Computed values

| crystal | system | theory | remark | result |
|---|---|---|---|---|
| elementary step SiCl$_3$N(C(CH$_3$)(NCH$_3$))(CH$_3$)* → SiCl$_3$* + Me-amd* on CoSi$_2$(110) with mixed Co/Si termination | Me-amd: N,N'-dimethylacetamidinate | r2SCAN+rVV10//rev-vdW-DF2 | the same calculation in rev-vdW-DF2 missed its lab check; a lower, chelated state may have been missed; the saddle is mainly another motion than the bond's breaking | forward activation barrier from the adsorbed reactant 0.54 eV |
| reaction Ti(cyclo[CCHCHCHCH])(CH3)2(Cp)* → Ti(CH3)2(Cp)* + cyclo[CCHCHCHCH]* on Si/Ti-terminated Ti5Si3(0001) | - | rev-vdW-DF2 | this method missed its lab check; the program warned about an electronic state; an adsorbate's ring lies on the surface, and has nearly left its metal | forward activation barrier from the adsorbed reactant 1.28 eV |
| RuH(PF$_3$)$_3$(ads) → RuH(PF$_3$)$_2$(ads) + PF$_3$(ads) on mixed-terminated (Al/Ru) RuAl(110) | - | rev-vdW-DF2 | this method missed its lab check; an earlier saddle may be higher | forward activation barrier from the adsorbed reactant 0.28 eV |
| elementary step SiBrI* + * → SiI* + Br* on Mo$_5$Si$_3$(110) with Si termination | - | rev-vdW-DF2 | this method missed its lab check | forward activation barrier from the adsorbed reactant 0.58 eV |
| the reaction Cu(CH3N(CH2)CH2CH(CH3)O)* → Cu* + CH3N(CH2)CH2CH(CH3)O* on Al/Cu-terminated θ-CuAl2(101) | - | r2SCAN+rVV10//rev-vdW-DF2 | the same calculation in rev-vdW-DF2 missed its lab check; the surface itself rearranges; an earlier saddle may be higher | forward activation barrier from the adsorbed reactant 0.70 eV |
| the reaction HCOOH* → HCOO* + H* on Mo(110) precovered with 7.1 CO per nm² | 1.12 nm² cell | r2SCAN+rVV10//rev-vdW-DF2 | the same calculation in rev-vdW-DF2 missed its lab check on clean surfaces' barriers; the layer rearranges into a higher form than its reference, and a lower one may exist | forward activation barrier from the adsorbed reactant 0.77 eV; reverse activation barrier from the separately adsorbed products 1.66 eV; difference in gas-referenced transition-state energy between the covered and clean surfaces (covered − clean) 0.36 eV |
| the reaction Rh(hfac)(CO)2* → Rh(hfac)(CO)* + CO* on Rh(111) precovered with 15.9 Zn per nm² | 1.57 nm² cell, hfac: hexafluoroacetylacetonate | r2SCAN+rVV10//rev-vdW-DF2 | the same calculation in rev-vdW-DF2 missed its lab check on clean surfaces' barriers; the barrier may be too high, as the path starts above the reactants' lowest state; the slab's lower magnetic state isn't used | forward activation barrier from the adsorbed reactant 1.10 eV; apparent activation energy relative to the gas-phase reactant -0.47 eV; difference in gas-referenced transition-state energy between the covered and clean surfaces (covered − clean) 3.35 eV |
| elementary step *SiH$_3$N(CH$_3$)$_2$ → *SiH$_2$N(CH$_3$)$_2$ + *H on tetragonal-phase MoSi$_2$(110) with mixed Mo/Si termination | - | optB88-vdW//rev-vdW-DF2 | the same calculation in rev-vdW-DF2 missed its lab check | forward activation barrier from the adsorbed reactant 0.22 eV; apparent activation energy relative to the gas-phase reactant -1.49 eV |
| reaction NiCp(NO)* → Ni(NO)* + (Cp)* on Ni/Si-terminated NiSi(111) precovered with 2.6 Si per nm² | surface cell area 1.16 nm² | r2SCAN+rVV10//rev-vdW-DF2 | the same calculation in rev-vdW-DF2 missed its lab check on clean surfaces' barriers; an adsorbed state may be short-lived; the path may rise further; only an estimate, as no saddle converged | forward activation barrier from the adsorbed reactant 1.13 eV |
| conversion of cyclo[C(CH$_3$)(NCH$_3$)N(CH$_3$)SiH]* into SiHN(C(CH$_3$)(NCH$_3$))(CH$_3$)* on nickel(111) | - | optB88-vdW//rev-vdW-DF2 | the same calculation in rev-vdW-DF2 missed its lab check | forward activation barrier from the adsorbed reactant 0.24 eV |
| dissociation of adsorbed AlH into adsorbed Al and H on the Al-terminated NiAl(100) surface | - | rev-vdW-DF2 | this method missed its lab check | forward activation barrier from the adsorbed reactant 0.42 eV |
| reaction Al(CH3)3* → Al(CH3)2* + CH3* on Al/Sc-terminated Al3Sc(111) precovered with 2.5 Me-amd per nm² | 2.03 nm² cell, Me-amd: N,N'-dimethylacetamidinate | RPBE//rev-vdW-DF2 | the layer rearranges into a higher form than its reference, and a lower one may exist; the barrier may be too high, as the path starts above the reactants' lowest state; the surface itself rearranges; the reactant is unbound in this method, so this means little; the top lies below the separated reactants or products | forward activation barrier from the adsorbed reactant 0.36 eV |
| reaction Ru(EtCp)(dmpd)* → Ru(cyclo[C(CH2CH3)CCHCHCH])(dmpd)* + H* on Ru(10-15) precovered with 5.9 O per nm² | 1.69 nm² cell, dmpd: 2,4-dimethylpentadienyl | r2SCAN+rVV10//rev-vdW-DF2 | the same calculation in rev-vdW-DF2 missed its lab check on clean surfaces' barriers; the layer rearranges into a higher form than its reference, and a lower one may exist; the search may have missed a lower arrangement of the layer | forward activation barrier from the adsorbed reactant 1.04 eV; apparent activation energy relative to the gas-phase reactant -2.43 eV |
| CH$_2$CHCHC* dissociation to CHCHCHC* + H* at the (100) surface of iridium | - | rev-vdW-DF2 | this method missed its lab check | forward activation barrier from the adsorbed reactant 0.23 eV |
| cleavage of SiH$_3$N(CH$_3$)$_2$* into SiH$_2$N(CH$_3$)$_2$* and H* on the (100) face of Co/Si-terminated CoSi predosed with 2.6 acac per square nanometre | 1.56 nm² cell, acac: acetylacetonate | RPBE//rev-vdW-DF2 | it may split as it lands; the reactant is unbound in this method, so this means little | forward activation barrier from the adsorbed reactant 0.92 eV |
| the reaction SiCl2N(CH3)2* → N(CH3)2* + SiCl2* on Si-terminated HfSi(210) (axes b < c < a) | - | RPBE//rev-vdW-DF2 | - | forward activation barrier from the adsorbed reactant 0.58 eV |